Within SOGGA, rhombohedral AgPSn in R3m, no. 160 is found to have a K0 of 52 GPa.

BaSb2Te4 in R-3m was studied in LDA, where its calculated bandgap equals 0.26 eV.

Au2GeSe3 in Cc was studied in HISS, where its cell volume per atom equals 25.9 Å³/atom.

Within r2SCAN, orthorhombic AsGa2InN2 in Imm2, no. 44 is found to have a unit-cell parameter a of 3.489 Å, a lattice constant b of 3.629 Å, a c of 15.13 Å, a mass density of 6.192 g/cm3, an average nearest-neighbour interatomic distance of 2.103 Å and a mean separation ⟨d⟩ between arsenic and its 4 closest neighbors of 2.460 Å.

Within PBEsol, monoclinic Ba2LuO6Zr in C2/m, no. 12 is found to have an average Lu-site bond length (6 nearest neighbors) of 2.168 Å.

Al4N3P in P3m1 (at 6 GPa) was studied in OFR2, where its cell volume per atom equals 12.1 Å³/atom.

Au3Sn6BiSb2 in C2/m was studied in r2SCAN, where its cell volume per atom equals 26.1 Å³/atom.

tetragonal CoFeNi2 in P4/mmm, no. 123 ((001) biaxial strain, ε = +2%) was studied in HSE06, where its DOS within ~0.2 eV of EF equals 0.328 states/eV per atom, its spin polarization near the Fermi level equals -45.49 %, its maximum local spin moment equals 3.408 μ_B, its E_strain equals 4.349 meV per atom and its average in-plane stress (tensile positive) equals 3.066 GPa.

Zn3S2Te in I-4m2 (-0.5% uniaxial strain along [001]) was studied in LDA, where its cell volume per atom equals 21.7 Å³/atom.

Within PBEsol, orthorhombic Ba2O4PbSr in Cmmm, no. 65 (remark: doubtful) is found to have a directionally averaged hole effective mass (harmonic mean) of 0.937 mₑ.

trigonal ordered W0.5Mo0.5Al5 in P312, no. 149 was studied in r2SCAN, where its unit-cell parameter a equals 4.869 Å, its c equals 8.837 Å, its mass density equals 5.030 g/cm3 and its average nearest-neighbour interatomic distance equals 2.737 Å.

Within rVV10, GeC2N2S2 in P-1 is found to have an E_f of 0.08 eV/atom.

trigonal Se5TeTi3 in P3m1, no. 156 was studied in BEEF-vdW, where its E_f equals -1.03 eV/atom.

monoclinic AlAsGa3Sb3 in Cm, no. 8 was studied in sX-LDA, where its calculated smallest valence-to-conduction band gap at the same k-point equals 0.631 eV.

cubic CrIr3 in Pm-3m, no. 221 (+3% [111] uniaxial strain) was studied in r²SCAN+SOC, where its net magnetic moment μ equals 0.36 Bohr magnetons per atom.

cubic Cu4MgSc in F-43m, no. 216 (uniaxial ε_[111] = +2%, ε⊥ = 0) was studied in OFR2, where its DOS within ~0.2 eV of EF equals 0.521 states/eV per atom, its E_strain equals 2.990 meV per atom and its uniaxial stress (tension positive) equals 4.056 GPa.